{"compound": "TaN", "space_group": "P-6m2", "system": "randomly placed Al atoms on Ta sites, 5.9 per 100 lattice sites, or 12% of the Ta sites", "method": "PBEsol", "RMS atomic displacement from lattice sites [Å]": 0.03, "largest principal strain against the perfect crystal at equal volume (in any cell, uncertain by up to 2 points) [%]": 0.4}
{"compound": "cubic titanium carbide", "space_group": "Fm-3m, no. 225", "system": "randomly located titanium vacancy defects (V_Ti), 2.9 per 100 lattice sites, or 6% of the Ti sites", "method": "PBEsol", "RMS atomic displacement from lattice sites [Å]": 0.03, "largest principal strain against the perfect crystal at equal volume (in any cell, uncertain by up to 2 points) [%]": 0.1}
{"compound": "orthorhombic titanium monosilicide", "space_group": "Pnma, no. 62", "system": "randomly located silicon vacancy defects (V_Si), 12.0 per 100 lattice sites, or 24% of the Si sites", "method": "PBEsol", "remark": "the lattice partly rebuilt itself on relaxing; a cell changed shape, which a film might not allow; not fully relaxed", "RMS atomic displacement from lattice sites [Å]": 0.25, "largest principal strain against the perfect crystal at equal volume (in any cell, uncertain by up to 2 points) [%]": 5.7}
{"compound": "orthorhombic Ru2Si", "space_group": "Pnma, no. 62", "system": "atomic site-swapping disorder, long-range order parameter 0.74, where 1 is ordered and 0 random", "method": "PBEsol", "RMS atomic displacement from lattice sites [Å]": 0.23, "largest principal strain against the perfect crystal at equal volume (in any cell, uncertain by up to 2 points) [%]": 1.8}